Q: What does r2SCAN+rVV10//rev-vdW-DF2 give for CH₃C(CH)CHC(CH₃)CH₂O* on Ru(10-11) (remark: the same calculation in rev-vdW-DF2 missed its lab check)?
A: The formation energy (against CH4(g), H2O(g) and H2(g)) is 4.75 eV.

Q: What does optB88-vdW//rev-vdW-DF2 give for Ti(N(CH3)2)Cl adsorbed on N/Ti-terminated TiN(100) (remark: the same calculation in rev-vdW-DF2 missed its lab check)?
A: The formation energy (against Ti(s), CH4(g), NH3(g), HCl(g) and H2(g)) is -1.37 eV.